Computed values

Formula  Symmetry  Functional  Result
La2CuRhO6  R-3  r2SCAN shifted to the HSE06 gap  ordinary refractive index at 589 nm 0.54; refractive index along the c axis at 589 nm 0.43
Tl$_2$HI$_2$  C2/m  r2SCAN shifted to the HSE06 gap with spin–orbit coupling  n(589 nm) at 4° from c 2.69; RI at 589 nm (along b) 2.84; n(589 nm) nearly ⊥ bc 2.90
CeV$_2$O$_6$(IO$_3$)  Pbcm  r2SCAN shifted to the HSE06 gap  refractive index n$_a$ at 589 nm 1.65; RI at 589 nm (along b) 1.80; refractive index along the c axis at 589 nm 1.91
CuGaCOCl$_4$  P-1  r2SCAN+rVV10 shifted to the HSE06 gap  n (λ = 589 nm, E at 32° to a) 1.71; n(589 nm) at 36° from c 1.72; index of refraction at 589 nm along a principal axis tilted 6° from b 1.84